We ran r2SCAN+rVV10 on Ca3HgO4 (No. 59) and found that its calculated density is 4.91 g cm⁻³ and its crystal binding energy relative to isolated atoms is 4.81 eV/atom.